DFT results

amorphous 1:3:2 indium-gallium-zinc oxide, interstitial H (charge -1; with two electrons trapped on metals) by r2SCAN (remark: not checked against measurements; a learned potential made the glass; with the core hole its sign may differ; some sites may ionize in a larger cell; some sites include a lasting rearrangement of the glass; most sites are probably less stable than at charge +1) → scatter (1σ) of the initial-state O 1s binding-energy shift (among 33 sites, each averaged over the O other than a hydroxyl's within 4 Å of the defect, relative to the same atoms without it) 0.09 eV